Computed values

formula  symmetry  system  functional  remark  result
(110) intermetallic HfTiCu surface  #107  6.4-Å-thick slab  PBEsol  -  computed energy band gap 0.00 eV
barium ruthenium iridium germanide BaRuIrGe2  #119  neutral point defect Va_Ru, 25-atom cell, chemical potentials of the pure elements  r2SCAN+SOC  doubtful: it includes the strain energy of another functional's geometry  ΔE_f 0.85 eV
Sr3Au2Ga4  C2/m  (110) surface, 8.3 Å film  HSE06  -  work function φ 2.90 eV
ordered PdSe0.5S1.5  #7  -  rVV10  -  ΔH_f -0.34 eV/atom
(110) intermetallic Ca4Au5In surface  #123  5.0-Å-thick slab  HSE06  doubtful  average DOS within approximately ±0.2 eV of the Fermi level 0.417 states/eV per atom
In3Ga3P2Sb3As  #1  -  PBEsol  -  volume per atom 27.3 Å³/atom
Ba2PdSe  R-3m  (11-20) surface, 9.1 Å film  PBEsol  -  VBM depth below vacuum 3.28 eV
strontium nickel tantalum oxide Sr2NiTaO6  #87  neutral point defect Va_O (6-fold site), 40-atom cell, chemical potentials of the pure elements  HSE06  doubtful: it includes the strain energy of another functional's geometry  ΔE_f 1.56 eV
ScZr9In2  P4/mmm  neutral Zr-on-In antisite, 24-atom cell, from the pure elements  HSE06  doubtful: it includes the strain energy of another functional's geometry  ΔE_f 1.70 eV
strontium magnesium oxide SrMg2O3  #71  (100)-oriented surface, 6.7-Å-thick slab  rigid-ion Morse (force field)  -  surface energy per unit area 1.30 J m-2
lanthanum chromium arsenide LaCrAs2  #166  (11-20)-oriented surface, 8.0-Å-thick slab  GAM  -  work function φ 3.55 eV
magnesium gadolinium aluminum sulfide MgGd3AlS7  #173  neutral point defect Al_i, supercell of 24 atoms  PBEsol  -  largest displacement of a host atom 0.369 Å
(100) AgGa2AsSe2 surface  #119  8.0-Å-thick slab  MACE-MPA-0 (machine-learned potential)  -  surface energy per unit area 0.35 J m-2
intermetallic Ni2AuCu  #119  neutral point defect Va_Au, supercell of 32 atoms  r2SCAN  -  average outward movement of the atoms coordinating the defect site -0.094 Å; largest displacement of a host atom 0.107 Å
intermetallic V5CrPd2  #115  -  SevenNet-0 (machine-learned potential)  -  G_H 27.42 GPa; Young's modulus (Voigt–Reuss–Hill average) 78.65 GPa; highest Gamma-point phonon wavenumber of the calculated cell 220.4 cm^-1; E_mix (ref. V3Pd and Cr3Pd, both Pm-3n) -30.49 meV per atom; ν (Hill average) 0.434; polycrystalline longitudinal sound velocity 5.474 km s⁻¹
HfTaSe2Te2  #8  ultrathin sheet, 3L  HSE03  -  average DOS within approximately ±0.2 eV of the Fermi level 0.403 states/eV per atom
Ba4Sc2TaSnO12  #139  -  SevenNet-l3i5 (machine-learned potential)  -  ΔH_f -2.85 eV/atom
AgZn4  I4/m  (110) surface, 4.3 Å film  r2SCAN+D3(BJ)-ATM  -  surface energy per unit area 1.25 J m-2
vanadium cadmium bromide V2CdBr6  -  neutral point defect Va_Br (next to 1 Cd and 2 V) in a sheet, supercell of 27 atoms  HISS  not the ground state; doubtful  CBM depth below vacuum 6.49 eV
In3As2P  #36  -  r2SCAN  -  ρ 5.281 g/cm3; mean nearest-neighbor separation 2.586 Å; a-axis lattice constant 12.79 Å; cell length b 7.382 Å; lattice constant c 7.000 Å; average distance from P to its 4 nearest neighbors 2.562 Å
PtCu2Al  I-4m2  (100) surface, 3.7 Å film  HSE06  doubtful  average DOS within approximately ±0.2 eV of the Fermi level 0.324 states/eV per atom
niobium tin selenide Nb4SnSe8  #216  -  HSE06  -  computed energy band gap 0.00 eV
intermetallic BaSr2Au6  -  thin film exposing the (10-10) face, thickness ≈ 7 Å, indexed as {11-20} in the underlying hexagonal cell, Cu substituted for the outermost Au  HSE06  -  work function φ 3.05 eV
ordered MoVS3.5Se0.5  #156  -  r2SCAN+D3(BJ)  -  a-axis lattice constant 3.186 Å; lattice constant c 24.56 Å